Simulation summary

Task: estimate the HSE result for an Y₅Pd₄In(110) slab (P4/mmm) (7.4 Å thick).
Answer: theoretical bandgap 0.00 eV